1. amorphous phase of InGaZnO4 (270 K/ps quench), O atom (of a hydroxyl; neighbours Ga at 2.06 Å (which has 5 O), Zn at 2.14 Å (5 O), In at 2.17 Å (6 O); H at 0.964 Å; 0.96 Å from the defect) at interstitial H (charge +1; as a hydroxyl; nearest metals Ga at 2.3 Å, In at 2.5 Å, Ga at 2.5 Å, Zn at 2.6 Å and Ga at 2.7 Å): r2SCAN (remark: not checked against measurements; a learned potential made the glass; without the cell's charged background, about 0.2 eV higher per unit of positive charge; with the core hole its sign may differ) initial-state O 1s core-level shift (CLS) from the mean O binding energy in the defect-free film 1.12 eV, ΔE_B(O 1s, initial state) with respect to the same site in the defect-free cell 1.87 eV
2. carbon-depositing step CCO* → CO* + C* on the (10-15) face of ruthenium: harmonic transition-state theory on RPBE//rev-vdW-DF2 log10 k_fwd (s⁻¹) at 200 °C 9.6, log10 k_fwd (s⁻¹) at 300 °C 10.4, log10 k_fwd (s⁻¹) at 400 °C 10.9, log₁₀(k_−1/s⁻¹), reverse step, per site with θ = 1 for each reacting adsorbate, T = 300 °C 7.1
3. a-SiO2, reaction Si-O + CH3OH → Si-OCH3 + H-O of one molecule with one Si-O bond, at one 1.62 Å bond picked as typical, with the attacked Si bonded to 4 O, and the leaving O to 2 Si at an angle of 142° to the bond: rev-vdW-DF2 on r2SCAN+rVV10 geometries (remark: the same calculation in r2SCAN+rVV10 missed its lab check on reaction energies; a learned potential made the glass) reaction energy ΔE referenced to the isolated molecule and the bare glass, negative if favorable 0.48 eV
4. otherwise H-covered Si(110), reaction In(CH3)3(g) → In(CH3)2* + CH3* (dissociative adsorption) at two bonded surface atoms (bare Si and bare Si), 1.25 nm² cell: r2SCAN+rVV10 interatomic distance of the newly created In-Si bond in the reaction product 2.63 angstrom, interatomic distance of the newly created C-Si bond in the reaction product 1.89 angstrom
5. HF adsorbed on the clean m-HfO2(-111) surface, coverage 0.76 per nm², reacted: split into F (on Hf) and H (on O), 1 F-H bond opened: r2SCAN+rVV10 minimum F-Hf distance between adsorbate F and surface Hf 1.97 angstrom, minimum H-O distance between adsorbate H and surface O 0.97 angstrom, shortest H-bond distance r(H···F), surface O-H donor 1.98 angstrom